Calculated properties

Compound, Symmetry, System, Theory, Remark, Result
rock-salt SnSe, -, "Rh-for-Sn substitution, 1 in 27", r²SCAN+rVV10, "doubtful: the moment doesn't fit the electron count, so bands are partly filled on this k-mesh", calculated gap between filled and empty levels 0.000 eV
titanium tantalum silicide Ti₂TaSi₆, "C222, orthorhombic", "(001) face, 19.6 Å film", PET-OMat-S (machine-learned potential), -, surface energy 1.63 J/m2
lanthanum indium nitride La₉In₃N₂, "P3̄m1, trigonal", "Sn-for-In substitution (site 2 of 2), 1 in 6", r²SCAN+rVV10+SOC, doubtful: it includes the strain energy of another functional's geometry, substitution energy -0.64 eV
yttrium erbium oxide Y₁₁ErO₁₈, "P31m, trigonal", -, PBEsol, -, largest spin moment on one atom 2.872 μB
lanthanum palladium copper germanide La₂PdCuGe₂, "P6̄m2, hexagonal", "neutral Ge vacancy defect (next to 3 Pd), 24-atom cell", r²SCAN+SOC, doubtful: the cell's symmetry or starting geometry may have kept it from a lower structure, density of states within about 0.4 eV of the Fermi level 0.458 states/eV per atom
Ca2TeCl2, P-3m1, -, LDA, -, bulk modulus 47 GPa
(110) intermetallic SrCa₂Al surface, "P4mm, tetragonal", 5.4 Å film, PBEsol, doubtful, density of states within about 0.2 eV of the Fermi level 1.024 states/eV per atom
YInSe3, R-3, "neutral Se vacancy, 30-atom cell", B1WC, -, calculated widest gap near the Fermi level 1.860 eV; calculated gap between filled and empty levels 1.860 eV
(001) intermetallic Rh₅Pt₄ surface, "I4/mmm, tetragonal", 7.7 Å film, PBEsol, -, surface energy 2.55 J/m2
Ac₂GeI₂, "R3̄m, rhombohedral", "As-for-Ge substitution, 1 in 7", rev-vdW-DF2, -, lattice constant a 4.614 Å; lattice constant c 32.95 Å; mean distance from the doped site to its 6 nearest neighbours 3.201 Å; change in volume per atom -0.723 %
gallium sulfide Ga₂S₃, "I4₁md, tetragonal", "Zn-for-Ga substitution, 1 in 16", r2SCAN, -, lattice constant a 6.760 Å; lattice constant c 10.69 Å; mean distance from the doped site to its 4 nearest neighbours 2.346 Å; change in volume per atom -0.075 %
calcium palladium arsenide Ca₂Pd₆As₃, "P31m, trigonal", "neutral As-on-Pd antisite defect (10-fold site), 33-atom cell, from the pure elements", HSE06, doubtful: it includes the strain energy of another functional's geometry, formation energy 0.73 eV
Mg₂SeTe, "Cm, monoclinic", "Sb-for-Se substitution (site 2 of 2), 1 in 12", BEEF-vdW, -, net spin moment of the cell 1 μB; largest spin moment on one atom 0.250 μB
CaPd₂PAs, "I4mm, tetragonal", -, PBEsol, -, bulk modulus 112 GPa
ruthenium cobalt nickel silicide Ru₂Co₂NiSi₁₀, "C2/m, monoclinic", -, HSE06, doubtful: it includes the strain energy of another functional's geometry, formation energy -0.39 eV/atom
GeSi₂C₂Sn, "P1, triclinic", "neutral C vacancy defect (site 1 of 3), 24-atom cell", PBEsol, -, density of states within about 0.4 eV of the Fermi level 0.086 states/eV per atom